{"formula": "amorphous In59Al33Si8 oxide", "xc": "r2SCAN+rVV10", "remark": "a learned potential made the glass", "harmonic heat capacity (100 K) [J/(g K)]": 0.179, "harmonic heat capacity (150 K) [J/(g K)]": 0.270, "harmonic heat capacity (200 K) [J/(g K)]": 0.344, "harmonic heat capacity (250 K) [J/(g K)]": 0.401, "harmonic heat capacity (300 K) [J/(g K)]": 0.444, "harmonic heat capacity (400 K) [J/(g K)]": 0.501}
{"formula": "amorphous Ta80P20", "xc": "r2SCAN", "remark": "a learned potential made the glass", "harmonic heat capacity (500 K) [J/(g K)]": 0.161, "harmonic heat capacity (600 K) [J/(g K)]": 0.162}
{"formula": "amorphous Fe70Ni5B25", "xc": "r2SCAN", "remark": "a learned potential made the glass", "harmonic heat capacity (500 K) [J/(g K)]": 0.521, "harmonic heat capacity (600 K) [J/(g K)]": 0.531}
{"formula": "amorphous P13Se87", "xc": "r2SCAN+rVV10", "remark": "a learned potential made the glass", "harmonic heat capacity (100 K) [J/(g K)]": 0.235, "harmonic heat capacity (150 K) [J/(g K)]": 0.278, "harmonic heat capacity (200 K) [J/(g K)]": 0.301, "harmonic heat capacity (250 K) [J/(g K)]": 0.314, "harmonic heat capacity (300 K) [J/(g K)]": 0.322, "harmonic heat capacity (400 K) [J/(g K)]": 0.330}
{"formula": "amorphous 54.9Al2O3·22.1Y2O3·23SrO", "xc": "r2SCAN+rVV10", "remark": "a learned potential made the glass", "harmonic heat capacity (500 K) [J/(g K)]": 0.716, "harmonic heat capacity (600 K) [J/(g K)]": 0.747}
{"formula": "amorphous B73H27 (density 2.136 g/cm³)", "xc": "r2SCAN+rVV10", "remark": "a learned potential made the glass; the glass is under strong stress; the alloy has partly unmixed", "harmonic heat capacity (100 K) [J/(g K)]": 0.160, "harmonic heat capacity (150 K) [J/(g K)]": 0.381, "harmonic heat capacity (200 K) [J/(g K)]": 0.655, "harmonic heat capacity (250 K) [J/(g K)]": 0.940, "harmonic heat capacity (300 K) [J/(g K)]": 1.21, "harmonic heat capacity (400 K) [J/(g K)]": 1.64}
{"formula": "amorphous Fe78B10P12", "xc": "r2SCAN", "remark": "a learned potential made the glass", "harmonic heat capacity (500 K) [J/(g K)]": 0.491, "harmonic heat capacity (600 K) [J/(g K)]": 0.498}
{"formula": "amorphous Si64H27N9 at 2.093 g/cm³", "xc": "r2SCAN+rVV10", "remark": "a learned potential made the glass", "harmonic heat capacity (500 K) [J/(g K)]": 1.01, "harmonic heat capacity (600 K) [J/(g K)]": 1.06}
{"formula": "amorphous Sn11As14Te75", "xc": "r2SCAN+rVV10", "remark": "a learned potential made the glass", "harmonic heat capacity (100 K) [J/(g K)]": 0.175, "harmonic heat capacity (150 K) [J/(g K)]": 0.192, "harmonic heat capacity (200 K) [J/(g K)]": 0.199, "harmonic heat capacity (250 K) [J/(g K)]": 0.202, "harmonic heat capacity (300 K) [J/(g K)]": 0.204, "harmonic heat capacity (400 K) [J/(g K)]": 0.206}
{"formula": "amorphous Co47Fe34B19", "xc": "r2SCAN", "remark": "a learned potential made the glass", "harmonic heat capacity (500 K) [J/(g K)]": 0.484, "harmonic heat capacity (600 K) [J/(g K)]": 0.492}
{"formula": "amorphous 36.1Nb2O5·63.9TiO2", "xc": "r2SCAN+rVV10", "remark": "a learned potential made the glass", "harmonic heat capacity (100 K) [J/(g K)]": 0.212, "harmonic heat capacity (150 K) [J/(g K)]": 0.332, "harmonic heat capacity (200 K) [J/(g K)]": 0.426, "harmonic heat capacity (250 K) [J/(g K)]": 0.498, "harmonic heat capacity (300 K) [J/(g K)]": 0.551, "harmonic heat capacity (400 K) [J/(g K)]": 0.621}
{"formula": "amorphous Ge34Sb34Te32", "xc": "r2SCAN+rVV10", "remark": "a learned potential made the glass", "harmonic heat capacity (100 K) [J/(g K)]": 0.181, "harmonic heat capacity (150 K) [J/(g K)]": 0.206, "harmonic heat capacity (200 K) [J/(g K)]": 0.217, "harmonic heat capacity (250 K) [J/(g K)]": 0.222, "harmonic heat capacity (300 K) [J/(g K)]": 0.226, "harmonic heat capacity (400 K) [J/(g K)]": 0.229}